Simulation summary

1. V impurity at the bcc-Mo Σ19(116)[1-10] STGB, substituting for Mo 0.9 Å from the boundary plane, one solute atom per 0.61 nm²: r²SCAN (remark: this method missed its lab check) impurity segregation energy with respect to the substitutional position in bulk Mo (negative = attractive) -0.12 eV